We ran HSE06 on substitutional Ag on the Si site in beta-Si₃N₄ (charge 0, spin 3/2, about Cs symmetry, nucleus: Si with 4 N at 1.71 to 1.74 Å, 4.13 Å from the atom with the most spin, mean of 2 alike) (remark: the isotropic part lacks core polarization) and found that its Si-29 contact hyperfine constant is 5.16 MHz and its axial component b of the ²⁹Si hyperfine tensor (A∥ = a + 2b) is -0.53 MHz.
When a Ga atom (bonded to 4 O; 3.30 Å from the defect) at interstitial H (charge -1; as a hydroxyl; nearest metals Ga at 2.6 Å, Ga at 2.6 Å, In at 2.6 Å, Ga at 2.6 Å and In at 2.7 Å) in amorphous In-Ga-Zn oxide (In:Ga:Zn = 3:2:1) is calculated with HSE06 on r2SCAN geometries (remark: such values missed their lab check; a learned potential made the glass; it may ionize in a larger cell; metals trap two of the electrons, and in HSE06 such forms are almost never as stable as charge +1), the NQCC C_Q for Ga-71 is -20.4 MHz.
We ran r²SCAN on F bound to the Ti vacancy in tetragonal Ti₂CN (I4₁/amd) (remark: not checked against measurements; the lowest interstitial has a host atom off its site, which may take a high barrier to reach; in the undisturbed crystal it would dissolve less, bind to vacancies much more strongly and perhaps move faster) and found that its log10 of the vacancy-to-host-atom ratio at which half of the fluorine is trapped at 100 °C is -53.5, its log10 of the vacancy-to-host-atom ratio at which half of the fluorine is trapped at 400 °C is -29.7 and its log10 of the vacancy-to-host-atom ratio at which half of the fluorine is trapped at 800 °C is -18.7.
When a substitutional S atom neighboring a substitutional Pt atom in diamond cubic Si (charge 0, spin 1, about C3v symmetry, nucleus: Si with 4 Si at 2.36 Å, 7.7 Å from the atom with the most spin, mean of 6 alike) is calculated with r2SCAN on HSE06 geometries (remark: the ground state is unsure; sensitive to the k-mesh; rough, as it's sensitive to the k-mesh; the isotropic part lacks core polarization), the Si-29 contact hyperfine constant is -4.14 MHz and the axial component b of the ²⁹Si hyperfine tensor (A∥ = a + 2b) is -0.87 MHz.
When the removal of one surface atom as SiF3(g) on F/4H-SiC(112̄0) at 22.4 F per nm², starting from the bare surface (surface unit cell of 1.07 nm²) is calculated with RPBE//r2SCAN+rVV10 (remark: not checked against measurements; a rebuilt layer, which a real surface needn't reach; an upper bound), the removal energy of the most easily removed site found, with surface species providing any ligands is 2.24 eV.
When a neutral P atom on Si's site in clean Si(001)-2×1, strained by +1.5% in its plane (2.44 nm² surface cell) is calculated with r2SCAN+rVV10 (remark: the reference's carrier lies at the surface, so it depends on that one's depth), the Hirshfeld charge of the P atom (in the top atomic layer) is -0.10 e, the Hirshfeld charge of the P atom (in the second atomic layer) is -0.02 e, the Hirshfeld charge of the P atom (in the third atomic layer (between the dimer rows)) is 0.01 e, the Hirshfeld charge of the P atom (in the third atomic layer (under a dimer row)) is -0.01 e, the Hirshfeld charge of the P atom (in the fourth atomic layer (between the dimer rows)) is 0.01 e and the Hirshfeld charge of the P atom (in the fourth atomic layer (under a dimer row)) is -0.02 e.
We ran HSE06-D3(BJ)//r2SCAN+rVV10 with a CCSD(T) cluster correction on the etch step (*O)3Si(SH) + HCl(g) → (*O)3SiCl + H2S(g) (HCl replacing SH) on α-cristobalite SiO2(101) with 4.9 single silanols per nm² (1.63 nm² cell) (remark: not checked against measurements) and found that its pre-reaction adsorption energy (negative = favorable) is -0.44 eV.
We ran DD-r2SCAN on Li on Al's site in alpha-Al2O3 (R-3c) (net spin 1 μB at charge -1 and 0 μB at charge -2) (remark: such values missed their lab check) and found that its ΔE_rel at q = -1, initial geometry q = -2 is 1.55 eV, its S (q = -1, from the q = -2 geometry) is 22, its effective harmonic phonon energy of the q = -1 potential energy curve in the -1/-2 configuration coordinate diagram is 62 meV, its ΔE_rel at q = -2, initial geometry q = -1 is 1.72 eV, its S (q = -2, from the q = -1 geometry) is 24 and its effective harmonic phonon energy of the q = -2 potential energy curve in the -1/-2 configuration coordinate diagram is 66 meV.
When a normal Ge–Ge bond carrying an added N atom close to the Ge(001)/GeO₂ interface (at a depth of 1.1 Å in the Ge from interface 1) is calculated with HSE06 (remark: one site in one model; the defect moves or rebonds away from this site; a nearby site is lower; a lower state of another sort isn't counted; includes a wider rearrangement of the stack; this method missed its lab check), the thermodynamic charge-state transition energy (+1/-1) from the top of the germanium valence band is 0.40 eV.
When a Ga vacancy neighboring substitutional Fe on the Ga site in wurtzite GaN (P6₃mc) (most stable geometry for each charge state) is calculated with DD-r2SCAN (remark: the spin is unsure; not checked against measurements), the P_min (q = -1, EF at VBM), lowest principal value of the elastic dipole tensor Pij (P > 0 for expansion) is 3.1 eV, the P2 (principal elastic dipole components ordered P1 ≤ P2 ≤ P3, positive = expansive), q = -1, EF = E_VBM is 3.6 eV and the highest elastic dipole principal value for the defect with charge -1, Fermi level at the top of the valence band (expansion positive) is 7.3 eV.
When hydrogen loss from adsorbed CH₃CCH (CH₃CCH* → CH₂CCH* + H*) on the Mo/Si-terminated (110) slab of tetragonal MoSi₂ is calculated with RPBE//rev-vdW-DF2 (remark: not checked against measurements), the energy of reaction with all species adsorbed separately is 0.74 eV.
When a Zn atom (neighbours O at 1.89, 2.02, 2.03 and 2.05 Å; nearest metal In at 2.77 Å; 1.33 Å from the defect) at an O vacancy (charge +2; the missing O was bonded to 3 In and 1 Zn; nearest metals Zn at 1.3 Å, In at 2.3 Å, In at 2.4 Å, In at 2.9 Å and Zn at 3.2 Å) in amorphous indium zinc oxide with an atomic In:Zn ratio of 5:1 is calculated with r²SCAN (remark: such values missed their lab check; a learned potential made the glass; includes a lasting rearrangement of the glass), the ⁶⁷Zn C_Q is -24.1 MHz and the quadrupolar asymmetry is 0.34.
When a vacuum-separated Hf₀.₅Zr₀.₅O₂ (101) slab containing 6 cation planes and constructed from the tetragonal structure (space group P42/nmc) (indices on the 3.6×3.6×5.2 Å cell, Hf/Zr in alternate planes, no passivation, 1 Ba_Hf and 1 V_O per 45 Å² supercell, dopants in the top cation layer) is calculated with r2SCAN on r2SCAN+rVV10 geometries (remark: the same calculation in r2SCAN+rVV10 missed its lab check; the doped film is only metastable; includes the doped film's leaving its phase with the dopants in the middle), the Ba segregation energy relative to the film center, negative if favourable is -1.966 eV per Ba.
We ran r²SCAN on Cl migration by the interstitial mechanism in Ta2C (P-3m1) (at rest Cl takes a site of C and pushes that atom out, at the highest saddle for diffusion in three dimensions, Cl next to 6 Ta and 1 C, host C displaced off the lattice sites) and found that its d_min(Cl-Ta) is 2.25 Å, its d_min(Cl-C) is 2.83 Å, its d(Cl–nearest occupied ideal Ta site) is 2.03 Å and its shortest Cl–V_C distance is 2.2 Å.
We ran r2SCAN ΔSCF on r2SCAN+rVV10 geometries on a C atom (in C7H11HfN; bonded to 3 H and N; one of 2 alike) of the adsorbed product of the step O-H* + O-Hf(C5H5)(NMe2)2* → (O)2Hf(C5H5)(NMe2)* + HNMe2 (earlier: HfCp(NMe2)3 binds at O-H and loses NMe2 as HNMe2) on HfO₂ (amorphous, 6.7 surface OH per nm²) (0.84 nm⁻² coverage) (remark: not checked against measurements; one small patch, and a learned potential made the glass; the product may have lower forms) and found that its C 1s BE shift with respect to C attached to 3 H and one N in the free CpHf(NMe2)3 molecule is -0.98 eV, its C 1s XPS binding energy shift due to initial-state effects, relative to C attached to 3 H and N in HfCp(NMe2)3 precursor vapor is -0.03 eV and its C 1s binding energy shift due to final-state effects (reference: C attached to 3 H and one N in an isolated CpHf(NMe2)3 molecule) is -0.95 eV.
We ran ωB97X-D3(BJ) on the B(CH₃)₃ + HBr → BBr(CH₃)₂ + CH₄ protolysis transition state in the gas phase (on the singlet potential energy surface) and found that its d(H–C) of the forming bond is 1.43 Å and its Mayer bond order (MBO) of the H–C bond being formed is 0.33.
When a free-standing (100) slab, 2.9 nm thick, of cubic Al₂Au (Fm3̄m) (19 atomic layers thick, Al-terminated top and bottom, current in the [011] direction at 300 K, site-projected within atomic spheres) is calculated with r²SCAN, the ballistic conductance projected onto layer 7 from the top (Al), normalised to the total is 3.7 %, the ballistic conductance projected onto layer 8 from the top (Au), normalised to the total is 6.5 %, the ballistic conductance projected onto layer 9 from the top (Al), normalised to the total is 3.9 % and the ballistic conductance projected onto layer 10 from the top (Au), normalised to the total is 6.7 %.
We ran ωB97X-D3(BJ) on a gas-phase intermediate on the protolysis route from Ta(OH)₂Br₃ + H₂O to Ta(OH)₃Br₂ + HBr (singlet state, with the old H-O and the new Ta-O as its only reacting bonds) and found that its H–Br separation for the bond created by the reaction is 2.05 Å and its hydrogen-bromine bond order from Mayer analysis for the bond that the reaction forms is 0.27.
When a Ga atom (bonded to 4 O; 3.97 Å from the defect) at interstitial H (charge +1; as a hydroxyl; nearest metals Ga at 2.4 Å, Ga at 2.4 Å, Ga at 2.6 Å, Ga at 2.9 Å and Ga at 2.9 Å) in amorphous gallium zinc oxide with an atomic Ga:Zn ratio of 2:1 is calculated with LAK on r2SCAN geometries (remark: such values missed their lab check; a learned potential made the glass; includes a lasting rearrangement of the glass), the NQCC C_Q for Ga-71 is -10.8 MHz.
When P on Mg's site in MgZn7Se8 (F-43m) (an ordered alloy) is calculated with DD-RSH-CAM, the trap level Et − Ev (+/0) is 2.02 eV, the trap depth Ec − Et (+/0) is 1.18 eV, the trap level Et − Ev (0/−) is 2.64 eV and the trap depth Ec − Et (0/−) is 0.56 eV.
When cubic SiC (3C, F-43m) doped with 7.6×10²⁰ cm⁻³ Pb (1.56% of the Si sites) (periodically doped with neutral impurities, r2SCAN cell parameters from before doping) is calculated with r²SCAN (remark: not checked against measurements), the direction-averaged linear strain of the lattice at zero stress is 0.319 %, the fractional lattice constant change divided by dopant number density is 4.22 Å3 and the computed Eg(strained) − Eg(unstrained) for the dopant-induced lattice strain alone is 0.006 eV.
We ran r2SCAN with half a core hole on an O atom (neighbours Ga at 1.86 Å (which has 4 O), Ga at 1.91 Å (4 O), Ga at 2.03 Å (4 O); 1.69 Å from the defect) at an O vacancy (charge +2; the missing O was bonded to 3 Ga; nearest metals Ga at 2.2 Å, Ga at 2.3 Å, Ga at 2.3 Å, Ga at 3.4 Å and In at 3.4 Å) in amorphous indium gallium oxide with an atomic In:Ga ratio of 1:5 (remark: such values missed their lab check; a learned potential made the glass) and found that its oxygen K-edge absorption threshold shift ΔE relative to the same atom in the absence of the defect is 0.20 eV and its O K-edge XAS spectral centroid relative to that of the same atom in the absence of the defect is -0.32 eV.
When substitutional N on the O site in cubic MgO (Fm3̄m) (total spin moment of 1 μB in the +2 charge state and 2 μB in the +1 charge state) is calculated with r²SCAN (remark: one charge is never the lowest (negative U); a lower electronic state was found; one vibration describes it poorly; one charge would lose its carrier to a band; such values missed their lab check), the effective harmonic phonon energy of the q = +2 potential energy curve in the +2/+1 configuration coordinate diagram is 90 meV, the S (q = +1, from the q = +2 geometry) is 120 and the effective harmonic phonon energy of the q = +1 potential energy curve in the +2/+1 configuration coordinate diagram is 45 meV.
We ran ωB97M-V/SMD//B3LYP-D4 on the intermediate for aqueous cleavage of the Ge-O bond in the GeH(SiH₃)₂-OH cluster model of SiGe by HF in the presence of H₃O⁺ (3 further explicit waters, etchant at 1 mol/L, its parts already together, associative path; at this point: adduct) and found that its bond order (Wiberg) of the Ge–O linkage to the departing fragment is 0.16, its IAO net charge q(Ge) of the central atom is 0.51 e, its leaving-oxygen IAO charge is -0.76 e and its Ge–F Wiberg index for the newly created bond is 0.47.
We ran HSE06 on an O self-interstitial neighboring substitutional Hf on the In site in c-In₂O₃ (charge 0, spin 1/2, on the In site with 6 O at a mean 2.19 Å, about C1 symmetry, nucleus: O with 1 Hf at 2.07 Å, 1 O at 2.09 Å and 2 In at 2.09 to 2.19 Å, 2.09 Å from the atom with the most spin) (remark: this charge is never the stable one) and found that its oxygen-17 hyperfine interaction tensor eigenvalue closest to zero is -13.2 MHz, its intermediate-magnitude principal value of the ¹⁷O hyperfine tensor is -13.8 MHz, its largest-magnitude principal value of the ¹⁷O hyperfine tensor is -207 MHz and its core-polarisation term of the isotropic ¹⁷O HFCC is 56.1 MHz.
We ran binary-encounter-Bethe (BEB) theory on G0W0 levels//ωB97X-D3(BJ) on gaseous Co(EtCp)(OH) (name: (ethylcyclopentadienyl)(hydroxo)cobalt) (remark: not checked against measurements) and found that its electron-impact total ionization cross section (TICS) at 10 eV is 0.389 Å², its electron-impact total ionization cross section (TICS) at 12 eV is 1.22 Å², its electron-impact total ionization cross section (TICS) at 15 eV is 3.34 Å², its electron-impact total ionization cross section (TICS) at 20 eV is 7.82 Å², its electron-impact total ionization cross section (TICS) at 30 eV is 14.7 Å² and its electron-impact total ionization cross section (TICS) at 50 eV is 20.8 Å².
When the recoil ejection of Cl from the surface of initially bare amorphous InGaZnO₄, then with 0.9 HCl per nm² added (momentum imparted along the outward normal to the topmost atom, Cl, held to the surface by 2 Cl-Zn bonds, 1.16 nm² surface cell at 0 K) is calculated with r2SCAN molecular dynamics (remark: not checked against measurements; a learned potential made the glass), the outward kinetic energy of the emitted chlorine atom far from the surface, estimated for a recoil of 6.841 eV is 2.13 eV.
When substitutional Au on the Al site in wurtzite AlN (charge state +1, total spin 3/2, approximate point group C3v) is calculated with HSE06, the spin population summed over all Al atoms is 0.08 electrons, the spin population summed over all Au atoms is 0.80 electrons and the spin population summed over all N atoms is 2.12 electrons.
We ran PBE0-D3(BJ)/SMD//B3LYP-D4 on the aqueous cleavage of the Ge-H bond of GeH3-H by water (helped by NH3) (3 further explicit waters, etchant at 1 mol/L, direct path with no adduct) (remark: this method missed its lab check) and found that its ΔGRC relative to isolated reactants (T = 25 °C) is 26.4 kJ mol⁻¹, its Gibbs energy of activation Δ‡G from separated reactants (germanium–oxygen bond formation, germanium–hydrogen bond cleavage and hydrogen transfer, T = 25 °C) is 137.3 kJ mol⁻¹ and its Gibbs free energy of the product complex relative to the separated reactants at 25 °C is 26.9 kJ mol⁻¹.
When an ordered monolayer of the phosphonic acid C18H39O3P (R-PO(OH)2 → RPO3H* + ½ H2, R = octadecyl) on bare Pd(111) surface (surface density 4.36 molecules per nm², 2 in each cell) is calculated with rev-vdW-DF2 (remark: this kind of calculation missed its lab check; r2SCAN+rVV10's magnetism here may be an artefact; such tilts were far too large; without spin, though the layer may be magnetic), the tail tilt ⟨θ⟩ from the surface normal is 42 deg.
We ran r2SCAN on r2SCAN+rVV10 geometries on an Al atom (in CH3Al; bonded to C, and to 4 Ta of the surface) of the adsorbed product of the step AlMe2* → AlMe* + Me* (earlier: AlMe3 monomer dissociates at its bond to Me) on clean Ta(110) surface (0.81 nm⁻² coverage) (remark: the product may have lower forms) and found that its initial-state Bader charge of Al (no core hole) is 0.85 e, its atoms-in-molecules (AIM) charge on Al with the core vacancy present and its charge counted is -0.04 e and its number of electrons gained by the adsorbate on core-hole formation from Bader analysis, which overestimates the charge transfer is 1.70.
We ran r2SCAN+rVV10 on the band of the umbrella of CH3 bonded to Pt (2 modes per cell) at the reacting site after the step Pt(MeCp)Me3 → Pt(MeCp)Me2* + Me* on Ru(0001) with 0.25 ML of O in hcp hollows, (2×2) (1.0 nm² supercell) (remark: such values missed their lab check in r2SCAN+rVV10; the product may have lower forms) and found that its ω_harm (lowest mode of the band) is 1215 cm^-1 and its position of the band's highest-lying mode in the harmonic approximation is 1243 cm^-1.